r²SCAN run on gamma-TiAl (space group P4/mmm), dilute Si solute (remark: it replaces Al; with a chemical potential of -0.74 eV for the replaced atom) finished: heat of solution from its element = -1.07 eV
HSE run on Sb1.25Bi0.75S3 (space group No. 62), substitutionally disordered alloy finished: gaps to the conduction edge at other points (near k = (0, 0.26, 0)) = 2.09 eV, gaps to the conduction edge at other points (near k = (0.33, 0, 0)) = 2.27 eV
r2SCAN with HSE06 band edges run on M-type TaTbO4, tantalum self-interstitial (remark: further charges may be stable) finished: emission width at 300 K (hole capture at charge +3) = 0.58 eV
HSE run on NbLaCa2O6 (space group No. 7), substitutional magnesium on the lanthanum site (remark: further charges may be stable) finished: transition level above valence band (+1/-1) = 0.90 eV, transition level below conduction band (+1/-1) = 4.20 eV
r2SCAN with HSE06 band edges run on Al4BaS7 (space group No. 31), sulfur-site vacancy, 2a site at x = 0, y = 0.86, z = 0.52, growth conditions giving the lowest defect formation energy (remark: further charges may be stable) finished: formation energy with Fermi level in mid gap = 1.19 eV
r²SCAN run on rock-salt TiC, dilute Zn dopant (remark: it replaces C; with a chemical potential of -0.93 eV for the replaced atom) finished: heat of solution from its element = 2.63 eV
r²SCAN run on GdAlO3 (space group R-3c), (10-14) surface, ending in O over GdAlO finished: outer atoms move out from slab middle (O) = -0.17 Å
HSE run on Si2N2O (space group Cmc21), Al on Si's site next to Al on Si's site finished: binding energy (positive if they attract) (Fermi level at the valence band's top) = 0.19 eV, binding energy (positive if they attract) (Fermi level at mid-gap) = -0.89 eV, binding energy (positive if they attract) (Fermi level at the conduction band's bottom) = -0.89 eV, binding energy (positive if they attract) (between neutral defects) = 0.29 eV
HSE run on BeGeP2 (space group No. 122), substitutional aluminum on the germanium site finished: transition level above valence band (0/-1) = 0.06 eV, transition level below conduction band (0/-1) = 1.56 eV
r2SCAN with HSE06 band edges run on TaMg2N3 (space group No. 12), substitutional lithium on the magnesium site, defect at 2d (0, 0.5, 0.5), synthesis conditions under which it forms most readily finished: formation energy with Fermi level in mid gap = 0.78 eV
r²SCAN run on U2O2Te (space group No. 139), (103)-oriented surface, top layer O, then U finished: work function = 2.76 eV
r2SCAN with HSE06 band edges run on AlPd2Hf2Sb (space group No. 122) finished: p type limit above valence band = 0.39 eV, n type limit below conduction band = -0.25 eV
r2SCAN+U run on Mn5Ba6O16 (space group No. 64), (001)-oriented surface, top layer a half-occupied layer of O, then Mn, from the bulk band edges finished: ionization potential = 5.83 eV
r2SCAN with HSE06 band edges run on MoAl2O6 (space group No. 136), substitutional niobium on the molybdenum site (remark: further charges may be stable) finished: unpaired electrons (charge 0) = 1, unpaired electrons (charge -1) = 0.00
r2SCAN+rVV10 run on SrHfSb2 (space group R-3m), (0001) surface, ending in half a plane of Sr over Sb finished: tensile surface stress averaged over directions = 0.3 N/m
r2SCAN+rVV10 with HSE06 band edges run on HfI4 (space group C2/c), interstitial Hf, in the growth that favours it most finished: formation energy with Fermi level at valence band top (charge +4) = -2.96 eV, formation energy with Fermi level at valence band top (charge +3) = -2.52 eV, formation energy with Fermi level at valence band top (charge +2) = -1.59 eV, formation energy with Fermi level at valence band top (charge +1) = -0.08 eV, formation energy with Fermi level at valence band top (charge 0) = 2.01 eV, formation energy with Fermi level at valence band top (charge -1) = 4.50 eV
r2SCAN+rVV10 run on AgMg3Cl8 (space group C2/m) finished: energy above hull = 18 meV/atom, cohesive energy = 3.39 eV/atom, density = 2.86 g/cm³
r2SCAN+U+rVV10 run on Rb2CoCl4 (space group Pnma), (101) surface, ending in 2 Cl over Rb finished: filled surface states above valence top = 0.52 eV, empty surface states below conduction bottom = 0.15 eV, tensile surface stress averaged over directions = 0.0 N/m
r²SCAN run on CuPS3 (space group P42/mnm), (100) surface, ending in 2 S over S finished: outer atoms move out from slab middle (S) = -0.02 Å
r2SCAN+rVV10 run on ScCuLa2Te5 (space group No. 36), (010)-oriented surface, top layer Te, then ScTe, from the bulk band edges finished: ionization potential = 4.78 eV
r2SCAN with HSE06 band edges run on Mg5B3O9F (space group No. 62), substitutional silicon on the boron site, defect on 8d at 0.07, 0.58, 0.04, under the growth conditions where it forms most easily finished: formation energy with Fermi level in mid gap = 0.74 eV
HSE run on NiSiO3 (space group No. 15), (100)-oriented surface, top layer a half-occupied layer of Ni, then 2 O, from the bulk band edges finished: ionization potential = 6.36 eV
HSE run on monoclinic As2Se3 (space group P21/c), F on Se's site, site 4e at 0.13 0.62 0.6 finished: zero phonon line (hole capture at charge 0) = 1.06 eV, relaxation energy (hole capture at charge 0) = 0.57 eV, mean phonon energy (hole capture at charge 0) = 17 meV, lower bound on the Huang Rhys factor (hole capture at charge 0) = 34.1, classical barrier to nonradiative capture (hole capture at charge 0) = 0.11 eV, emission peak if radiative (hole capture at charge 0) = 0.49 eV
r2SCAN+rVV10 with HSE06 band edges run on Al2CaBa2P4 (space group No. 12), substitutional lithium on the calcium site finished: transition level above valence band (+1/-1) = 0.19 eV, transition level below conduction band (+1/-1) = 0.82 eV
r2SCAN+rVV10 with HSE06 band edges run on La2GeI2 (space group No. 166), hydrogen at an interstitial site, defect formation energy minimized over growth conditions (remark: further charges may be stable) finished: formation energy with Fermi level in mid gap = 0.38 eV
r²SCAN run on VNbP (space group No. 62), (001)-oriented surface, top layer Nb, then P finished: outer atoms move out from slab middle (Nb) = -0.23 Å
r2SCAN+rVV10 with HSE06 band edges run on Mg4Se3S (space group No. 31), substitutional bromine on the selenium site, 2a site at x = 0, y = 0.16, z = 0.62, growth conditions giving the lowest defect formation energy (remark: further charges may be stable) finished: formation energy with Fermi level at valence band top (charge +1) = -2.24 eV, formation energy with Fermi level at valence band top (charge -1) = 5.96 eV
r²SCAN run on Ru3Si (space group No. 123), (100)-oriented surface, top layer a half-occupied layer of Ru, then RuSi finished: work function = 4.13 eV
r2SCAN+rVV10 with HSE06 band edges run on cubic InAs (space group No. 216), substitutional antimony on the indium site (remark: further charges may be stable) finished: transition level above valence band (+2/+1) = 0.42 eV, transition level below conduction band (+2/+1) = 0.01 eV
r²SCAN run on SnInZr6 (space group No. 187), (0001)-oriented surface, top layer Zr3In, then Zr3Sn finished: work function = 4.10 eV
HSE run on Ba3P6O6N8 (space group No. 147), hydrogen at an interstitial site finished: transition level above valence band (+1/-1) = 2.80 eV, transition level below conduction band (+1/-1) = 3.22 eV
r²SCAN run on HfO2 (space group P42/nmc), self-trapped electron finished: trapping energy = 0.34 eV, level below conduction band = 1.47 eV, distortion energy = 1.13 eV, hopping barrier = 0.05 eV